Ir5Pd2 in R-3m | DFT (r2SCAN) | volume: 14 Å³/atom
TlYTe<sub>2</sub> in R-3m, #166 | r²SCAN+rVV10 | volume: 34 Å³/atom
Ti<sub>4</sub>TaC<sub>3</sub>N<sub>2</sub> in I4/mmm, #139, (001) slab | DFT (r2SCAN) | work function: 2.8 eV
Li<sub>2</sub>SiTeS<sub>2</sub> in Cmc2<sub>1</sub>, #36, (100) slab, against: water | band alignment (HSE06, as a correction to r²SCAN+rVV10) (remark: about 0.6 eV less on a face of like energy) | height of the HSE06 conduction band edge above the water reduction level at pH 7: 1.35 eV
CaPrGe<sub>3</sub> in Cmcm, #63, (131) slab | DFT (r2SCAN) | work function: 3.7 eV
TaAsO<sub>4</sub> in Pna2<sub>1</sub>, #33 | hybrid DFT (HSE06) | heat of formation: -2.2 eV per atom
SrTi<sub>15</sub>C<sub>12</sub>O<sub>6</sub> in P-31m, #162 | DFT (r2SCAN) | calculated density: 4.56 g/cm^3 | crystal binding energy relative to isolated atoms: 6.97 eV per atom | electronic DOS g(E<sub>F</sub>): 0.099 per eV per atom
Mg<sub>8</sub>Cd<sub>7</sub>Zn<sub>16</sub>PoTe<sub>32</sub> in Cm, #8, NSP calculation | HSEsol | calculated density: 5.31 g/cm^3